DFT results

According to r²SCAN-D4/SMD//B3LYP-D4, OH⁻ attack on SiH(SiH₃)₂–Cl (molecular model of silicon after a halogen etch) in water with rupture of the Si–Cl bond (3 more waters included explicitly, 1 mol dm⁻³ etchant, proceeds directly with no adduct) (remark: this method missed its lab check; rough, as its top isn't a saddle) has a Gibbs energy barrier at 25 °C (largest rise from the reactants or any minimum reached first) of 36.1 kJ/mol and a log10 of the Eyring rate per bond in s⁻¹ (25 °C, 1 mol/L of etchant) of 6.5.

At the hybrid DFT (HSE06) level, a titanium–oxygen divacancy in tetragonal strontium titanium trioxide (charge -1, spin 1/2, on the O site with 4 Sr and 2 Ti at a mean 2.49 Å, about C1 symmetry, nucleus: Sr with 11 O at 2.49 to 2.92 Å, 2.49 Å from the atom with the most spin) (remark: this charge is never the stable one; some of the distortion may be the host's own; the isotropic part lacks core polarization) shows a principal ⁸⁷Sr hyperfine value (smallest in size) of 2.70 MHz, a principal ⁸⁷Sr hyperfine value (middle in size) of 3.48 MHz and a principal ⁸⁷Sr hyperfine value (largest in size) of 3.63 MHz.

At the r²SCAN+rVV10 level, the reaction [C5H7O2]* + MoF6 → F* + [C5H7O2]MoF5* at a full inhibitor layer of acetylacetone (enol) (bound by Hacac → C5H7O2* + H*; 0.7 per nm²) on amorphous SiO₂ surface with an OH density of 4.1 nm⁻² (A = 1.45 nm² per cell) (remark: an unconfirmed saddle; one patch of a glass that a learned potential made; the slab has a lower form) shows a reacting Mo-O distance at the transition state of 2.02 Å, a reacting F-Si distance at the transition state of 1.76 Å, a reacting Mo-F distance at the transition state of 2.30 Å and a reacting O-Si distance at the transition state of 2.36 Å.

According to RPBE on rescaled rev-vdW-DF2 geometries, Ni-terminated δ-Ni₂Si(100) with B substituted for one Si atom 0.6 Å below the surface (cell edges b₀ < a₀ < c₀) (remark: the same calculation in rev-vdW-DF2 missed its lab check on pure metals; the clean slab may be magnetic) has a substitution energy (B taken from gaseous BH3 minus 3/2 H2, Si returned to solid Si) of 0.70 eV.

According to r²SCAN+rVV10, the etch step H(g) → H (on its neighbour Si), with the surface's Ge-Si parted (the first reaction of H• near the Ge-Si back bond of (*Si)2(*SiH)GeH) on H-terminated Si₀.₅Ge₀.₅(100)-(2×1) surface with one H per dimer atom (at a site where one Si atom starts bonded to Si at 2.35, Ge at 2.38, Ge at 2.40, Ge at 2.41 Å, 1.22 nm² cell) (remark: one random arrangement of the alloy) has a length of the new Si-H bond in the product of 1.51 Å.

At the PBE0-D3(BJ)//ωB97X-D3(BJ) level, the gas-phase dissociation TiCl2(NEt2) → TiCl2 + NEt2 (remark: not checked against measurements) shows a bond dissociation energy at 0 K of 3.35 eV.

At the DFT (r2SCAN) level, a strontium atom occupying a hafnium lattice site in hafnium(IV) oxide (space group No. 29) shows a Bader charge of the Sr atom (defect charge +2) of 1.62 e and a Bader charge of the Sr atom (defect charge -2) of 1.58 e.

According to PBEsol (partly with r²SCAN force constants) + 3- and 4-phonon and isotope scattering, 3C-carborundum (remark: not checked against measurements) has a mean phonon scattering rate at 300 K (2 THz) of 2.3 ns⁻¹, a mean phonon scattering rate at 300 K (3 THz) of 8.9 ns⁻¹, a mean phonon scattering rate at 300 K (4 THz) of 7.0 ns⁻¹, a mean phonon scattering rate at 300 K (6 THz) of 26 ns⁻¹, a mean phonon scattering rate at 300 K (8 THz) of 32 ns⁻¹ and a mean phonon scattering rate at 300 K (12 THz) of 100 ns⁻¹.

According to hybrid DFT (HSE06), a-InGaZnO₄:O_i (at a site where it rests at charge 0 as a peroxide ion, with O bonded to Zn at 2.05 Å, Ga at 2.07 Å, and O bonded to Ga at 1.95 Å, Zn at 2.10 Å, In at 2.28 Å) (remark: a learned potential made the glass; not checked against measurements, and a related check on crystals missed; one site in one model) has a transition level above valence band (0/-2) of 1.21 eV.

At the optB88-vdW//rev-vdW-DF2 level, Mo(CH₂CHCH₂)(CO)* dissociation into Mo(CO)* and CH₂CHCH₂* on Mo(111) (remark: the same calculation in rev-vdW-DF2 missed its lab check; the saddle has no imaginary mode on a rigid slab; DFT didn't follow the whole path) shows an activation barrier from the adsorbed reactant of 0.67 eV.

According to harmonic transition-state theory on optB88-vdW//rev-vdW-DF2, the reaction cyclo[CH(SiH₃)CHCHCHCH]* → (Cp)* + SiH₃* on Ni/Si-terminated NiSi(111) (remark: the same calculation in rev-vdW-DF2 missed its lab check on barriers; a much lower path may exist; the saddle is mainly another motion than the bond's breaking) has a log10 of the forward rate constant in s⁻¹ (200 °C) of -3.9, a log10 of the forward rate constant in s⁻¹ (300 °C) of -0.9, a log10 of the forward rate constant in s⁻¹ (400 °C) of 1.2, a log10 of the backward rate constant in s⁻¹ (300 °C, per site at unit coverages) of -8.8 and a log10 of the reaction probability per collision from the gas (300 °C) of -5.2.

According to RPBE on rescaled r²SCAN geometries, a freestanding 1.15-nm-diameter nanowire oriented along the [100] direction of rhodium monosilicide (space group No. 198) (periodic Rh₁₉Si₁₉ cell of 38 atoms, current parallel to the wire, at 300 K) (remark: not checked against measurements) has a ballistic conductance (Fermi level shifted by -0.2 eV) of 3.73 G₀, a ballistic conductance (Fermi level shifted by -0.1 eV) of 3.82 G₀, a ballistic conductance (Fermi level shifted by +0.1 eV) of 3.40 G₀ and a ballistic conductance (Fermi level shifted by +0.2 eV) of 3.62 G₀.

At the PBEsol on r²SCAN+rVV10 geometries level, rutile TiO2 with 2 Al for Ti and 1 O vacancy in 8 formula units (lowest arrangement found, (110) film strained 50% of the way to the lattice of MoO2, space group Cm, the ideal rutile cell's axes a ≤ b) (remark: this method missed its lab check) shows an optical permittivity along a of 5.54, an optical permittivity along b of 5.54 and an optical permittivity along c of 6.60.

At the ωB97M-V//r²SCAN+rVV10 level, the etch reaction LaCl3(s) + 2 Hacac(g) → LaCl(acac)2(g) + 2 HCl(g) of LaCl₃ bulk phase (space group P63/m) (remark: only r2SCAN+rVV10 has a lab check's verdict) shows an overall reaction energy per atom removed of 2.73 eV.

At the RPBE//rev-vdW-DF2 level, Ru(acac)(CO) adsorbed on Ru(10-15) (acac: acetylacetonate) (remark: the same calculation in rev-vdW-DF2 missed its lab check) shows a formation energy (against Ru(s), CH4(g), H2O(g) and H2(g)) of 6.88 eV.

At the DFT (r2SCAN) level, a calcium atom occupying an aluminum lattice site in alpha-aluminum(III) oxide (space group No. 167) (spin state with total moment 3 μB for defect charge +2 and 2 μB for defect charge +1) (remark: the spin is unsure; one charge would lose its carrier to a band; from an extrapolated curve; such barriers missed their lab check, and real ones can be far lower) shows a Marcus capture barrier (hole capture at charge +1) of 0.30 eV.

According to RPBE-D3(0) on r²SCAN+rVV10 geometries, one H2O molecule on free-standing monolayer 1H-WS2 with two S vacancies, one in each face and as close as they can be (remark: r2SCAN+rVV10 missed its lab check on the few such cases measured; one such state, which may not be the lowest) has an energy relative to the free gas (dissociated and chemisorbed) of -0.86 eV.

At the PBE0-D3(BJ)//ωB97X-D3(BJ) level, the gas-phase dissociative ionization e⁻ + ZrH2 → ZrH⁺ + H + 2 e⁻ (remark: not checked against measurements) shows a thermochemical threshold energy at 0 K of 9.52 eV.

According to LAK on r²SCAN geometries, a Ga atom (bonded to 5 O; 2.84 Å from the defect) at interstitial H (charge -1; as H on metal; nearest metals In at 1.8 Å, In at 2.0 Å, Ga at 2.8 Å, In at 3.0 Å and In at 3.6 Å) in amorphous indium gallium oxide with an atomic In:Ga ratio of 1:2 (remark: such values missed their lab check; a learned potential made the glass; usually not the lowest form at this charge; includes a lasting rearrangement of the glass; the sign means little, as η is near 1) has a quadrupole coupling C_Q of ⁷¹Ga of 16.9 MHz.

According to ωB97M(2)//PBE0-D3(BJ), gaseous MoOF4 (at 10 Pa with 100 Pa N₂ as the bath gas) (remark: not checked against measurements) has a log10 of the equilibrium fraction of formula units that are monomers (100 °C) of 0.0, a log10 of the equilibrium fraction of formula units that are monomers (200 °C) of 0.0, a log10 of the equilibrium fraction of formula units that are monomers (300 °C) of 0.0 and a log10 of the equilibrium fraction of formula units that are monomers (400 °C) of 0.0.

At the HSE06 on r²SCAN geometries level, an O atom (bonded to 4 In; 2.91 Å from the defect) at an O vacancy holding two H (charge +2; as one H on metal and a hydroxyl; the missing O was bonded to 2 In and 1 Zn; nearest metals In at 2.0 Å, In at 2.1 Å, Zn at 2.3 Å, In at 3.2 Å and Zn at 3.3 Å) in amorphous In-Ga-Zn oxide (In:Ga:Zn = 5:1:3) (remark: such values missed their lab check; a learned potential made the glass) shows a quadrupole coupling C_Q of ¹⁷O of -2.76 MHz.

At the r²SCAN with a full core hole level, an O atom (neighbours Ga at 1.81 Å (which has 4 O), Zn at 1.86 Å (4 O), Zn at 2.03 Å (5 O)) in a-InGaZnO (In:Ga:Zn = 1:1:4) (defect-free quenched configuration #1, spectral broadening 1 eV, measured ZnO peak used as the energy calibration standard) (remark: such values missed their lab check; a learned potential made the glass) shows an onset of the O K-edge absorption (where the cross-section reaches 0.25 Mb) of 532.21 eV, a centroid of the O K-edge absorption (over 528 to 548 eV) of 538.66 eV, a peak energy of the O K-edge absorption (1st of 4 peaks) of 535.6 eV, a peak energy of the O K-edge absorption (2nd of 4 peaks) of 538.8 eV, a peak energy of the O K-edge absorption (3rd of 4 peaks) of 541.5 eV and a peak energy of the O K-edge absorption (4th of 4 peaks) of 545.3 eV.

At the harmonic transition-state theory on rev-vdW-DF2 level, the reaction RhCp(CO)2* + H* → Rh(CO)2* + CpH* on Rh(111) precovered with 5.1 H per nm² (in-plane cell area 1.57 nm²) (remark: this method missed its lab check on clean surfaces' barriers; only an estimate, as no saddle converged; may be too fast, as any rise to the separated fragments isn't counted) shows a log10 of the forward rate constant in s⁻¹ (200 °C, per site at unit coverages) of -5.5, a log10 of the forward rate constant in s⁻¹ (300 °C, per site at unit coverages) of -2.3 and a log10 of the forward rate constant in s⁻¹ (400 °C, per site at unit coverages) of -0.1.

According to B2GP-PLYP-D3(BJ)//ωB97X-D3(BJ), the gas-phase dissociation tBuCOOH → tBu + HOCO (parent molecule: pivalic acid) (remark: not checked against measurements) has a bond dissociation energy at 0 K of 3.76 eV.